Computed values

r2SCAN+rVV10 gives AuN2Te [P-1] a m<sub>e</sub>* of 0.74 m_0. GGA-PBEsol gives Li<sub>4</sub>Tl<sub>2</sub>Al<sub>2</sub>SeS<sub>7</sub> [P1, No. 1] a m<sub>e</sub>* of 0.36 m_0. r2SCAN+D3(BJ) predicts that a two-dimensional (2D) nanosheet of AgPbI<sub>3</sub> [Cmc2<sub>1</sub>, No. 36] (layer count 2) (remark: doubtful: the result may have an error that comes from the set-up or the analysis) has a m<sub>e</sub>* of 0.46 m_0. MS-B86bl predicts that Na<sub>4</sub>TlI<sub>5</sub> [Immm, No. 71] (remark: doubtful) has a m<sub>e</sub>* of 0.38 m_0. HLE16 gives CsRb3Ag2PAs [Pm] a m<sub>e</sub>* of 0.37 m_0. GGA-PBEsol predicts that La<sub>2</sub>YIn<sub>3</sub>Se<sub>4</sub>S<sub>2</sub> [P-1, No. 2] has a m<sub>e</sub>* of 0.91 m_0. rVV10 gives PbCdI₄ [C2/m, #12] a m<sub>e</sub>* of 0.37 m_0. r2SCAN+rVV10 predicts that ScTaCo2Bi2 [Pmn21] (remark: doubtful) has a m<sub>e</sub>* of 1.39 m_0. GGA-PBEsol predicts that Yb<sub>6</sub>O<sub>6</sub>SeS<sub>2</sub> [P-31m, No. 162] has a m<sub>e</sub>* of 0.49 m_0. r²SCAN gives K<sub>2</sub>Au<sub>2</sub>ZrTe<sub>4</sub> [C222, No. 21] a m<sub>e</sub>* of 0.34 m_0. r²SCAN predicts that a two-dimensional (2D) nanosheet of ordered W<sub>0.5</sub>Mo<sub>0.5</sub>Te<sub>2</sub> [Cmm2, No. 35] (1-layer slab) has a m<sub>e</sub>* of 0.40 m_0. MS2 predicts that NbIrPb [F-43m, No. 216] has a m<sub>e</sub>* of 0.25 m_0. HSE gives Tl<sub>2</sub>ReBr<sub>6</sub> [C2/m, No. 12] (remark: not the ground state) a m<sub>e</sub>* of 0.78 m_0. r2SCAN+D3(BJ) predicts that ordered In<sub>0.5</sub>Ga<sub>0.5</sub>Se [P3m1, No. 156] has a m<sub>e</sub>* of 0.13 m_0. r²SCAN predicts that SrReF<sub>6</sub> [Fm-3m, No. 225] (remark: doubtful) has a m<sub>e</sub>* of 3.79 m_0. rev-vdW-DF2 gives Ca<sub>3</sub>SeTe<sub>2</sub> [P-3m1, No. 164] a m<sub>e</sub>* of 0.34 m_0. r²SCAN gives Ba<sub>2</sub>AuP [R3m, No. 160] a m<sub>e</sub>* of 0.44 m_0. TM predicts that PbN₃Br [P2₁/m, #11] has a m<sub>e</sub>* of 1.07 m_0. PBEsol+D3(BJ) predicts that Ca4PbGeO8 [Cmmm] has a m<sub>e</sub>* of 0.43 m_0. SCAN gives MgBeSi<sub>2</sub>As<sub>2</sub>P<sub>2</sub> [C2, No. 5] a m<sub>e</sub>* of 0.37 m_0. r2SCAN+rVV10 predicts that Sn<sub>2</sub>HfF<sub>8</sub> [C2/m, No. 12] (remark: doubtful) has a m<sub>e</sub>* of 1.04 m_0. rVV10 predicts that Sn<sub>2</sub>PtSe<sub>6</sub> [P-31m, No. 162] has a m<sub>e</sub>* of 0.10 m_0. r²SCAN gives CsRbIn<sub>2</sub>Br<sub>4</sub> [C2, No. 5] a m<sub>e</sub>* of 0.66 m_0. r2SCAN+rVV10 predicts that a two-dimensional (2D) nanosheet of ordered GeS<sub>0.25</sub>Se<sub>0.75</sub> [P2<sub>1</sub>/m, No. 11] (1-layer slab) (remark: doubtful: it relaxed to a cell whose proportions differ from the given one's by over 8%) has a m<sub>e</sub>* of 0.29 m_0. r²SCAN gives MoWO6 [P4mm] (remark: doubtful) a m<sub>e</sub>* of 0.26 m_0. GGA-PBEsol gives the lithium aluminum selenide LiAlSe₂ [I-42d, no. 122] a m<sub>e</sub>* of 0.40 m_0. rVV10 predicts that Hf2ZrSnS8 [C2/m] has a m<sub>e</sub>* of 0.55 m_0. LDA gives CsRb<sub>3</sub>Cd<sub>2</sub>Sn<sub>2</sub>Te<sub>8</sub> [P222, No. 16] a m<sub>e</sub>* of 0.35 m_0. LDA gives CdZnSi<sub>2</sub>As<sub>4</sub> [I-4, No. 82] a m<sub>e</sub>* of 0.05 m_0. GGA-PBEsol predicts that Na<sub>3</sub>HClF [C2/m, No. 12] has a m<sub>e</sub>* of 0.49 m_0. GGA-PBEsol predicts that La<sub>2</sub>YScO<sub>6</sub> [R3, No. 146] (remark: doubtful) has a m<sub>e</sub>* of 0.72 m_0. r²SCAN gives PdP2S6 [C2] a m<sub>e</sub>* of 0.70 m_0.